Calculated properties

When a B atom (in BCl2; bonded to 2 Cl, and to N and Ti of the surface) of the adsorbed product of the step BCl3 → BCl2* + Cl* on pristine TiN (100) facet (surface coverage 0.86 nm⁻²) is calculated with r2SCAN ΔSCF on r2SCAN+rVV10 geometries (remark: its lab check passed, but had no case like this; the product may have lower forms), the core-level B 1s binding energy (from the Fermi level, calibrated to one measured line) is 190.45 eV.
We ran HSE06 ΔSCF on r2SCAN+rVV10 geometries on a B atom (bonded to 3 Cl, and to O of the surface) of intact adsorbed BCl3 on bare (001) surface of monoclinic HfO2 (surface coverage 0.95 nm⁻²) (remark: its lab check passed, but had no case like this; the surface is metastable, as it has a lower form; at best metastable, as a reacted form is lower; a bond of the surface opens) and found that its core-level B 1s binding energy (from the vacuum level of the adsorbate-free surface, calibrated to one measured line) is 198.66 eV.
We ran RPBE ΔSCF on r2SCAN+rVV10 geometries on a B atom (in BH2; bonded to 2 H, and to 4 Ta of the surface) of the adsorbed product of the step BH3 → BH2* + H* on clean Ta(110) (surface coverage 0.81 nm⁻²) (remark: its lab check passed, but had no case like this; the product may have lower forms) and found that its core-level B 1s binding energy (from the Fermi level, calibrated to one measured line) is 188.08 eV.
We ran r2SCAN ΔSCF on r2SCAN+rVV10 geometries on a B atom (bonded to 3 C, and to O of the surface) of intact adsorbed BMe3 on pristine (0001) facet of α-phase Al2O3 (surface coverage 0.73 nm⁻²) (remark: its lab check passed, but had no case like this) and found that its core-level B 1s binding energy (from the vacuum level of the adsorbate-free surface, calibrated to one measured line) is 195.12 eV.